{"formula": "aqueous cleavage of the Si-O bond of SiF-O at a corner of the cage Si4O6, whose other corners bear H (a cluster model of SiO2) by acid hydrolysis with H3O⁺", "case": "3 additional explicit H₂O, etchant at 1 mol L⁻¹, associative reaction path", "xc": "r2SCAN-D4/SMD//B3LYP-D4", "remark": "this method missed its lab check; the change with temperature is unreliable; probably too high, as the hydronium must stay beside the bond", "log10 of the pseudo-first-order Eyring rate constant per bond in s⁻¹ at 80 °C and 1 mol/L etchant": 2.4, "log10 of the pseudo-first-order Eyring rate constant per bond in s⁻¹ at 160 °C and 1 mol/L etchant": 2.4}
{"formula": "amorphous phase of In-Ga-Zn-O with 4:1:1 cation stoichiometry", "case": "O atom (bonded to 4 In; 3.42 Å from the defect) at an O vacancy (charge 0; the missing O was bonded to 3 In; nearest metals In at 1.5 Å, In at 1.9 Å, In at 2.9 Å, In at 3.5 Å and In at 3.7 Å)", "xc": "LAK on r2SCAN geometries", "remark": "such values missed their lab check; a learned potential made the glass; the structure isn't a minimum in HSE06", "oxygen-17 quadrupolar coupling C_Q [MHz]": -1.84}
{"formula": "Re(0001) with 1.0×10¹⁴ F/cm² on its terrace", "case": "etch step *ReO3 + *F → ReO3F(g) (the Re is an adatom, and takes F from the terrace), 1.05 nm^2 surface supercell", "xc": "r2SCAN+rVV10", "remark": "not checked against measurements; the product is barely a minimum", "reaction energy to the adsorbed products, before desorption [eV]": 0.97, "energy change on desorption of the gaseous product [eV]": 2.44}
{"formula": "amorphous SiO2 with 4.1 OH/nm²", "case": "reaction [C4H10O2Si]H* + HfCp(NMe2)3 → [C4H10O2Si]Hf(C5H5)(NMe2)2* + HNMe2 (HfCp(NMe2)3 = (cyclopentadienyl)tris(dimethylamido)hafnium) at a full inhibitor layer of butyltrihydroxysilane (bound by Si(nBu)(OH)3 + H* → SiC4H11O2* + H2O; 2.8 per nm²), less one molecule per cell,, simulation cell cross-section 1.45 nm²", "xc": "optB88-vdW//r2SCAN+rVV10", "remark": "not checked against measurements; one patch of a glass that a learned potential made; the slab has a lower form", "ETS − E(separated reactants) [eV]": -1.28, "reaction energy with the products still adsorbed, referenced to the separated reactants [eV]": -2.27, "net reaction energy with reactants and products at infinite separation [eV]": -1.64}
{"formula": "short-circuited metal-insulator-metal stack (metal: Pt(111), insulator: wurtzite Zn0.67Mg0.33O(0001))", "case": "single-domain film of 8 cation layers, minority cations ordered in zigzag chains, sharp interfaces, fcc Pt electrodes strained to the film lattice", "xc": "HSE06 band edges on the r2SCAN+rVV10 line-up", "remark": "this method missed its lab check", "n-type SBH (polarization away from the interface) [eV]": 0.85, "EC − EF at the interface that the polarisation points towards [eV]": 1.44, "EF − EV at the interface that the polarisation points away from [eV]": 2.59, "hole Schottky barrier height with polarization pointing toward the interface [eV]": 2.01}
{"formula": "reaction NbCp(CO)4* + H* → Nb(CO)4* + CpH* on Si-terminated NbSi2(10-12)", "xc": "harmonic transition-state theory on optB88-vdW//rev-vdW-DF2", "remark": "the same calculation in rev-vdW-DF2 missed its lab check on barriers; the surface itself rearranges; the saddle is only one stage's, and another may be higher; the barrier may be far too high, as the path may not begin at the reactant's lowest pose; DFT didn't follow the whole path", "log10(k_rev/s⁻¹) at 300 °C, per site at unit coverages": -6.2}
{"formula": "oxygen vacancy located in the (10-10) 180° domain wall of wurtzite-structure ZnO", "case": "IDB* (zigzag) domain wall, total defect charge q = +2, one per 101 Å² of wall area", "xc": "HSE06 on r2SCAN+rVV10 geometries", "remark": "not checked against measurements; uncorrected for its images' field, which can attract the wall", "defect–domain-wall binding energy (positive = attractive) [eV]": 0.247, "absolute energy difference between the two domains [eV]": 0.001}
{"formula": "gaseous WClBr2⁺", "case": "triplet, cation of: dibromochlorotungsten", "xc": "ωB97X-D3(BJ)", "remark": "a ground state's spin is unsure", "ω_1 (harmonic, 6 modes in ascending order) [1/cm]": 34, "ω_2 (harmonic, 6 modes in ascending order) [1/cm]": 43, "ω_3 (harmonic, 6 modes in ascending order) [1/cm]": 84, "ω_4 (harmonic, 6 modes in ascending order) [1/cm]": 310, "ω_5 (harmonic, 6 modes in ascending order) [1/cm]": 326, "ω_6 (harmonic, 6 modes in ascending order) [1/cm]": 481}
{"formula": "gaseous Ir(NH2)", "case": "name: amidoiridium", "xc": "r2SCAN-D4//ωB97X-D3(BJ)", "remark": "not checked against measurements", "AIE [eV]": 8.06, "vertical electron affinity (VEA) [eV]": 0.86, "electron affinity (adiabatic) [eV]": 0.95, "vertical photodetachment energy of the anion [eV]": 1.10}
{"formula": "gas-phase reaction HfCp2(OiPr)2 → HfCp2(OH)(OiPr) + propene", "xc": "transition-state theory on r2SCAN-D4//PBE0-D3(BJ)", "remark": "not checked against measurements", "log10 of the high-pressure-limit rate constant in s⁻¹ at 200 °C": -13.4, "log10 of the high-pressure-limit rate constant in s⁻¹ at 300 °C": -8.6, "log10 of the high-pressure-limit rate constant in s⁻¹ at 400 °C": -5.2}
{"formula": "SnO2 (tetragonal, P42/mnm) with 1.56% Cl occupancy of the O site (8.6×10²⁰ cm⁻³)", "case": "neutral dopants in a periodic supercell, undoped r2SCAN lattice parameters, C2v site symmetry, without SOC", "xc": "r²SCAN", "remark": "the same calculation in HSE06 missed its lab check; another form is close in energy, and other methods may prefer it", "Fermi energy referenced to the VBM [eV]": 2.890, "optical band gap widening [eV]": 1.267, "electron Drude effective mass [m₀]": 0.382, "plasma energy Ep without background dielectric screening [eV]": 1.76}
{"formula": "gas-phase DEA reaction SnF4 + e⁻ → SnF3 + F⁻", "xc": "r2SCAN-D4//ωB97X-D3(BJ)", "remark": "not checked against measurements", "thermochemical threshold at 0 K [eV]": 1.17}
{"formula": "bare W(110) slab", "case": "reaction Ru(PhEt)(Et-chd) → Ru(PhEt)* + Et-chd* (Ru(PhEt)(Et-chd) = (1-ethyl-1,4-cyclohexadiene)(ethylbenzene)ruthenium), simulation cell cross-section 1.13 nm²", "xc": "RPBE//r2SCAN+rVV10", "remark": "not checked against measurements", "reaction energy with the products still adsorbed, referenced to the separated reactants [eV]": -2.37}
{"formula": "symmetric Σ9 (221)[1-10] tilt boundary with Al-for-Ni substitution in NiAl (CsCl prototype)", "case": "GB solute coverage = 4.06 atoms nm⁻²", "xc": "LAK + Landauer transport", "remark": "the same calculation in r2SCAN missed its lab check on pure metals' clean boundaries; a lower structure may exist; may not be converged", "added area-specific resistance vs. the undoped boundary [fΩ m²]": -0.090, "RA product [fΩ m²]": 1.09, "mean electron reflection probability [%]": 53.6, "G/A (Landauer) [×10¹⁵ S/m²]": 0.4908}
{"formula": "reaction AlCpCl* → AlCl* + (Cp)* on Al-terminated RuAl(100)", "xc": "optB88-vdW//rev-vdW-DF2", "remark": "this method puts whole depositions too far uphill", "energy change of the surface reaction, each species adsorbed on its own [eV]": 0.09}
{"formula": "reaction Ir(acac)3* → Ir(CH3C(O)CC(CH3)O)(acac)2* + H* on Ir(111) precovered with 11.2 Al per nm²", "case": "1.61 nm² cell, acac: acetylacetonate", "xc": "rev-vdW-DF2", "remark": "this method missed its lab check on clean surfaces' barriers; the surface itself rearranges; the layer rearranges into a higher form than its reference, and a lower one may exist; the search may have missed a lower arrangement of the layer", "ETS − E(gas-phase reactant) [eV]": -2.14, "ΔEa,app (covered − clean), with gas-phase reference states [eV]": -0.42}